{"formula": "2×1 reconstructed Si0.5Ge0.5(100) surface, each dimer atom bearing one H, with Cl substituted for H at a density of 4.9 per square nanometre", "case": "recoil ejection of GeCl from the surface, outward normal recoil direction for the entire GeCl unit, held by 2 Ge-Ge and 1 Ge-Si bonds to the surface, Ge 2.06 Å below the uppermost atom, 1.22 nm² slab at 0 K", "xc": "r2SCAN", "remark": "Bader's method divides the host's own bonds unreliably", "net Bader charge of the kicked germanium atom prior to recoil [e]": 0.39, "average QTAIM charge of the Ge atoms directly bonded to it before the impulse [e]": -0.20, "average QTAIM charge of the Si atoms directly bonded to it before the impulse [e]": 0.85}